When monoclinic In2GaYN4 in #6 (+2% uniaxial deformation along [001]) is calculated with PBEsol, the conduction-band effective mass is 0.11 m0.
When Eu2OTe in R-3m (+2.4% uniaxial strain along [11-20], other dimensions held) is calculated with PBE, the Fermi-surface average of v_F is 1.388 10⁵ m/s, the maximum local spin moment is 6.603 μ_B, the strain energy per atom is 2.530 meV atom⁻¹ and the axial stress under uniaxial loading (tensile positive) is 1.573 GPa.